Ba2Cu2CoO2S2 (I4/mmm) | PBEsol+SOC | net magnetic moment 0.23 μB/atom
LaInSi2 (P-3m1) | DFT-r2SCAN | volume 23.8 Å³/atom
YRu (P63/mmc) | HSE03 | lowest optical phonon at the zone centre (negative if imaginary) 78.72 cm⁻¹
In3Ga2P2Sb3 (C2) | PET-MAD-S 1.6 (machine-learned potential) | formation energy -0.28 eV/atom
CaZnSn (F-43m) | HSE12 | lowest optical phonon at the zone centre (negative if imaginary) 153.2 cm⁻¹
NbCoSi (P4/nmm) | DFT-r2SCAN | volume 13.4 Å³/atom
Co2Al2Ge (P-3m1) | TM | density of states within about 0.2 eV of the Fermi level 0.633 states/eV per atom
HfZrS4 (P2/m), -1.6% biaxial strain in the (001) plane | r2SCANh | calculated band gap 1.57 eV
Ni3AuIn8 (Pm-3m) | DFT-PBEsol | density of states within about 0.4 eV of the Fermi level 0.431 states/eV per atom | highest zone-centre vibration of the computed cell 190.4 cm⁻¹
FeAg2Cu (P4/mmm) | PBEsol+DMFT | largest lasting moment of a d shell in the paramagnet 2.710 μB | largest instantaneous moment of a d shell 2.821 μB
HfZrMn4 (F-43m) | r2SCAN-L | density of states within about 0.2 eV of the Fermi level 0.987 states/eV per atom | spin polarisation near the Fermi level 47.26 % | largest spin moment on one atom 1.210 μB
BaP2O6 (barium metaphosphate) (P-31m) | DFT-PBEsol | lowest optical phonon at the zone centre (negative if imaginary) 101.2 cm⁻¹ | mean electronic relative permittivity 3.301 | long-wavelength refractive index (mean over directions) 1.817 | birefringence (extraordinary less ordinary index) -0.003; vs experiment: BaP2O6 (amorphous): refractive index 1.585 (at 589.3 nm, melt-quenched metaphosphate glass, nominal composition)
C2HgN2 (I-42d), at 1 GPa | HSEsol | calculated band gap 5.90 eV
Cs3KAg2As2 (Pm) | DFT-HSE06 | hole mass (harmonic mean over directions) 1.722 m_e | shear modulus (Hill average) 6.61 GPa | Young's modulus (Hill average) 17.54 GPa | highest zone-centre vibration of the computed cell 211.6 cm⁻¹ | energy of mixing from Cs2AgAs and K2AgAs in the Cmcm structure 12.13 meV/atom | Poisson's ratio (Hill average) 0.327
Sc3TiGa2Co6 (Immm) | DFT-r2SCAN (remark: doubtful: the cells may be in different spin or electronic states, so their differences needn't come from the stated change) | density of states within about 0.4 eV of the Fermi level 0.547 states/eV per atom | highest zone-centre vibration of the computed cell 344.8 cm⁻¹ | energy of mixing from ScTiCo2 and ScGaCo2 in the Fm-3m structure 41.74 meV/atom
Tl2PBi (I-42d), on the lattice of In2PBi | AM05 | density of states within about 0.2 eV of the Fermi level 0.091 states/eV per atom
CuIn3N2S2 (P-4m2) | HSE12s | bulk modulus 101 GPa
Mg2Y6Ga3Si (I4mm), -0.8% biaxial strain in the (001) plane | HISS | volume 23.7 Å³/atom
GaIn4N5 (I-4m2) | DFT-PBEsol | shear modulus (Hill average) 59.36 GPa | Young's modulus (Hill average) 156.5 GPa | elastic constant C11 242.5 GPa | elastic constant C12 64.96 GPa | elastic constant C13 121.8 GPa | elastic constant C33 190.3 GPa
TaWV4 (Cmmm) | DFT-PBEsol (remark: without LO-TO splitting) | highest zone-center phonon frequency 249 cm-1
Zr2PdSi2 (Immm) | MACE-MPA-0 (machine-learned potential) (remark: without LO-TO splitting) | highest zone-center phonon frequency 358 cm-1
Ag3SO4F (P-43m) | optB86b-vdW | calculated band gap 0.70 eV
Y2SeS (R3m) | DFT-PBEsol (remark: without LO-TO splitting) | highest zone-center phonon frequency 324 cm-1
Ba5In (P4/mmm), +2.4% biaxial strain in the (100) plane, other dimensions held | AM05 | density of states within about 0.2 eV of the Fermi level 1.489 states/eV per atom
LaAlSn (P-6m2) | DFT (LDA) | formation energy -0.62 eV/atom
V3MoSi2 (Fmm2), on the lattice of Ta3MoSi2 | PBEsol+DMFT | largest lasting moment of a d shell in the paramagnet 0.546 μB | largest instantaneous moment of a d shell 2.047 μB | mass enhancement of the quasiparticles 1.460
Hg5ZnS5Te (Cm), on the lattice of Pb5ZnS5Te | DFT-r2SCAN (remark: without LO-TO splitting) | highest zone-center phonon frequency 312 cm-1
HfZrRu2P2 (P-4m2) | DFT-HSE06 | formation energy -0.72 eV/atom
MgCd3O4 (P-4m2) | DFT-HSE06 | calculated smallest direct gap 1.353 eV
Zr2TaSiC4 (P3m1), -1.5% biaxial strain in the (11-20) plane | AM05 | density of states within about 0.2 eV of the Fermi level 0.393 states/eV per atom
Fe2SnSi3 (I4mm) | LAK (remark: doubtful: it includes the strain energy of another functional's geometry) | energy of mixing from FeSi2 and FeSn2 in the P4/mmm structure 159.4 meV/atom
Al7As2Sb5 (R3m) | DFT-r2SCAN | lattice constant a 4.269 Å | lattice constant c 73.27 Å | density 4.082 g/cm³ | mean distance to the nearest neighbour 2.580 Å